Calculated properties

Q: What does one-shot HSE06 on r2SCAN+rVV10 orbitals and geometries give for a free-standing (101) slab of tetragonal (P42/nmc) Hf0.5Zr0.5O2 with 8 cation layers (indices defined for lattice constants 3.6, 3.6, 5.2 Å, hafnium and zirconium occupying alternate planes, nothing adsorbed) (remark: this method missed its lab check; the k-mesh can miss a band edge)?
A: The mean bulk-based ionization potential (IP) of the top and bottom surfaces is 8.32 eV.

Q: What does one-shot HSE06 on r2SCAN+rVV10 orbitals and geometries give for a free-standing (111) slab of polar orthorhombic (Pca21) HfO2 with 5 cation layers (polar c axis, +1.5% in-plane biaxial strain, 1 OH⁻ on the P+ face and 1 H⁺ on the P− face per 46 Å²) (remark: not checked against measurements; sensitive to the arrangement of H; the k-mesh can miss a band edge)?
A: The ionisation energy E_I on the P+ side is 7.54 eV, the ionisation potential at the negatively polarised face is 6.92 eV, the electron affinity χ of the positively poled surface is 1.80 eV, the electron affinity of the negative polar surface is 1.18 eV and the computed E_g (counting any surface states) is 5.74 eV.

Q: What does r2SCAN+rVV10 give for a free-standing (100) slab of polar orthorhombic (Pca21) ZrO2 with 2 cation layers (polar axis along c, in-plane lattice parameters relaxed, areas refer to the as-cut cell, clean surfaces) (remark: not checked against measurements; the film left that phase as it relaxed, and what it became depends on the search; the k-mesh can miss a band edge)?
A: The average ionization potential of the two surfaces is 8.59 eV, the average electron affinity (EA) of the top and bottom surfaces is 3.51 eV and the computed E_g (counting any surface states) is 5.08 eV.

Q: What does one-shot HSE06 on r2SCAN+rVV10 orbitals and geometries give for a suspended 13-cation-layer-thick TiO2 membrane cut parallel to the (110) plane of anatase (I41/amd) (bare surfaces) (remark: not checked against measurements; the k-mesh can miss a band edge)?
A: The average ionization potential of the two surfaces is 7.96 eV.